| formula | case | functional | remark | reaction energy ΔE<sub>r</sub> of the pristine film with HF, releasing H<sub>2</sub>O, per O replaced by 2 F (negative if favourable) [eV] | IP − IP_bare (each from the bulk valence band edge and averaged over both faces) [eV] |
|---|---|---|---|---|---|
| a free-standing (010) film of 2 cation layers cut from polar orthorhombic (Pca21) HfO2 | polar axis c, with 2 × (O replaced by 2 F) on each face per 26 Å² cell | r²SCAN+rVV10 | not checked against measurements; the bare film is only metastable; it may have no barrier to the lower form; only metastable | -2.506 | 2.52 |